crystal	symmetry	method	calculated smallest valence-to-conduction band separation at the same k-point [eV]
NaSi2P3	C2	r2SCAN	1.16